First-principles data

cesium trivanadate (P21/m), calculated at 300 K by r2SCAN => median mean free path of heat carriers 7.4 nm, median heat-carrier speed 1.8 km/s, τ_median of heat-conducting phonons 5.9 ps